Calculated properties

amorphous In-Ga-Zn oxide (In:Ga:Zn = 1:1:2), Ga atom (bonded to 4 O; 3.59 Å from the defect) at an O vacancy (charge +2; the missing O was bonded to 2 Ga and 1 Zn; nearest metals Zn at 1.9 Å, Ga at 2.2 Å, Zn at 2.5 Å, Zn at 2.6 Å and Ga at 2.9 Å) by LAK on r²SCAN geometries (remark: such values missed their lab check; a learned potential made the glass; includes a lasting rearrangement of the glass) -> ⁷¹Ga quadrupolar coupling constant C_Q 12.3 MHz
gas-phase reaction Mo(Me-amd)3 + H2 → MoH(Me-amd)2 + HMe-amd, Me-amd: N,N'-dimethylacetamidinato by PBE0-D3(BJ) (remark: not checked against measurements) -> reaction enthalpy at 298 K 124.8 kJ mol⁻¹, reaction entropy at 298 K and 1 bar 55 J/(mol K)
gas-phase reaction Al(C2H5)2Cl → AlH(C2H5)Cl + C2H4 by transition-state theory on ωB97M(2)//PBE0-D3(BJ) with Lindemann falloff (remark: the same calculation in ωB97M-V missed its lab check on main-group rates) -> log₁₀ of the unimolecular rate constant k_uni (s⁻¹) at 300 °C in 100 Pa of N2 -0.6
rutile TiO2–SnO2 with (001) superlattice ordering, 7 and 1 cation planes in turn, stress-free, space group Pmna by r²SCAN+rVV10 (remark: not checked against measurements) -> fractional contribution of oxygen to the valence band edge 0.98, relative contribution of Ti orbitals to the CB edge 0.93, relative contribution of O orbitals to the CB edge 0.05
InGaZnO4 quenched into the amorphous state at 270 K ps⁻¹, O atom (bonded to 2 In, 1 Ga and 1 Zn; 3.43 Å from the defect) at interstitial H (charge -1; as a hydroxyl; nearest metals In at 2.5 Å, In at 2.5 Å, In at 2.8 Å, Zn at 2.8 Å and In at 3.0 Å) by r²SCAN (remark: not checked against measurements; a learned potential made the glass; metals trap two of the electrons, and in HSE06 such forms are almost never as stable as charge +1; without the cell's charged background, about 0.2 eV higher per unit of positive charge; with the core hole its sign may differ) -> ΔE_B(O 1s, initial state) with respect to the pristine-film O average 0.34 eV, O 1s binding energy shift in the initial-state approximation, relative to the same atom without the defect -0.02 eV
Pbca-Hf0.5Zr0.5O2 (antipolar orthorhombic polymorph), clamped to the polar phase's (111) plane at +2% biaxial strain, in its own lowest orientation, one quasi-random Hf16Zr16O64 cell by r²SCAN (remark: not checked against measurements) -> shortest pseudocubic lattice parameter 5.079 Å, b_pc (a_pc ≤ b_pc ≤ c_pc) 5.118 Å, length of the longest pseudocubic cell edge 5.297 Å
alpha-quartz SiO2 in P3221, oxygen self-interstitial (O_i), net spin 1 μB at charge +1 and 0 μB at charge 0, in a metastable form at charge +1 by r²SCAN (remark: such energies were too low in their lab check) -> vertical photoluminescence energy for electron capture at charge +1 4.58 eV, vertical photoionization energy for hole emission from charge state +1 2.03 eV
atomic H coadsorbed with 2.9 preadsorbed (CH3)3CN per nm² on Mo(110), 1.75 nm² cell by RPBE//rev-vdW-DF2 (remark: the same calculation in rev-vdW-DF2 missed its lab check on clean surfaces; the clean surface's cell may differ in width) -> ΔΔE_ads vs. clean surface (positive = weaker binding) -0.02 eV
amorphous In-Zn mixed oxide with a molar In-to-Zn ratio of 1:1, O atom (bonded to 3 In and 1 Zn; 3.64 Å from the defect) at an O vacancy holding one H (charge +1; as H on metal; the missing O was bonded to 3 In and 1 Zn; nearest metals In at 2.0 Å, In at 2.3 Å, In at 2.5 Å, Zn at 2.6 Å and Zn at 2.6 Å) by HSE06 on r²SCAN geometries (remark: such values missed their lab check; a learned potential made the glass) -> ¹⁷O quadrupolar coupling constant C_Q 2.11 MHz
single gas-phase pair of neutral He and Tl atoms, lowest electronic state found, spin-unrestricted by scalar-relativistic Hartree-Fock (remark: unlike r2SCAN's) -> 2M_S at R = 0.7 Å 3, 2M_S at R = 0.8 Å 3
the gas-phase ion-pair formation e⁻ + WCl5(NCMe) → WCl5⁻ + MeCN⁺ + e⁻, NCMe: acetonitrile by r²SCAN-D4//ωB97X-D3(BJ) (remark: not checked against measurements) -> 0 K thermochemical threshold energy 9.41 eV
Ni(CO)4 adsorbed on Ni/Si-terminated NiSi(111) precovered with 2.6 H per nm², 1.16 nm² cell by rev-vdW-DF2 (remark: an adsorbed state may be short-lived) -> Bader net charge Q_ads -0.49 e, adsorption-induced work function change 0.08 eV, top harmonic vibrational frequency of the adsorbed species 2076 cm-1